With PBEsol on r²SCAN+rVV10 geometries, we obtain for perovskite-phase SrTiO$_3$ with 2 gallium substituted for titanium and 1 oxygen vacancy for every 8 formula units (lowest arrangement found, stress-free, space group Pmm2, pseudocubic axes a ≤ b ≤ c) (remark: this method missed its lab check; its symmetry isn't settled) an optical permittivity along a of 5.69, an optical permittivity along b of 5.69 and an optical permittivity along c of 5.65.